| Compound | Symmetry | System | Method | Median free path ℓ of the phonons that carry heat [nm] | Median vg (heat carriers) [km/s] | Median τ of heat-carrying phonons [ps] |
|---|---|---|---|---|---|---|
| monoclinic NiP2O6 | C2/c, monoclinic | T = 300 K | r2SCAN+U | 22 | 3.6 | 6.3 |
| Hf3ZrO8 | P-1 | at 300 K | r2SCAN | 46 | 3.1 | 13 |
| tetragonal ZnNdAsO | P4/nmm, tetragonal | T = 300 K | r2SCAN | 18 | 2.3 | 9.5 |
| tetragonal TiZn2O4 | P4_322, tetragonal | T = 300 K | r2SCAN | 95 | 3.5 | 26 |
| rhombohedral GeSe | R-3m, rhombohedral | T = 300 K | r2SCAN+rVV10 | 29 | 2.0 | 12 |
| tetragonal USrP2S8 | P4_2/mbc, tetragonal | T = 300 K | r2SCAN+rVV10 | 64 | 2.0 | 31 |
| tetragonal ZnK2P2O7 | P4_2/mnm, tetragonal | T = 300 K | r2SCAN | 15 | 2.6 | 5.3 |
| orthorhombic NiBi2O6 | Pnnm, orthorhombic | T = 600 K | r2SCAN+U | 37 | 2.6 | 12 |
| tetragonal Ag2La2O2TeSe | P4mm, tetragonal | T = 300 K | r2SCAN | 3.1 | 2.1 | 1.2 |
| orthorhombic PdF4 | Fdd2, orthorhombic | T = 300 K | r2SCAN | 18 | 2.1 | 7.8 |
| hexagonal GaCa6N5 | P6_3/mcm, hexagonal | T = 600 K | r2SCAN | 4.0 | 3.8 | 1.0 |
| cubic Ba2NaIO6 | Fm-3m, cubic | T = 600 K | r2SCAN | 9.0 | 2.6 | 4.1 |
| Ba5PtSe4 | I4/mmm | at 300 K | r2SCAN+rVV10 | 24 | 1.5 | 15 |
| EuSbO4 | P21/c | at 300 K | r2SCAN | 49 | 2.9 | 14 |
| IrSn4 | P3121 | at 300 K | r2SCAN | 75 | 2.1 | 27 |
| CoPdTeO6 | P-31c | at 300 K | r2SCAN+U | 58 | 3.2 | 15 |
| orthorhombic AgLaBaSe2S | Cmcm, orthorhombic | T = 300 K | r2SCAN+rVV10 | 22 | 1.8 | 13 |
| monoclinic TiBaO3 | C2/c, monoclinic | T = 300 K | r2SCAN | 3.5 | 2.3 | 2.3 |
| YCuO3 | Pnma | at 600 K | r2SCAN | 13 | 3.1 | 3.6 |
| SrAl2(P2O7)2 | P-1 | at 300 K | r2SCAN | 7.0 | 2.8 | 2.8 |
| trigonal Nb6Mg3O11 | P-3m1, trigonal | T = 300 K | r2SCAN | 110 | 4.0 | 25 |
| Mn2TiTe6 | C2/m | at 300 K | r2SCAN+rVV10 | 31 | 1.5 | 19 |
| monoclinic HfCr2S4 | C2/m, monoclinic | T = 300 K | r2SCAN | 28 | 2.7 | 9.0 |
| trigonal ScK3Sb2O6 | P-3m1, trigonal | T = 300 K | r2SCAN | 20 | 2.8 | 7.1 |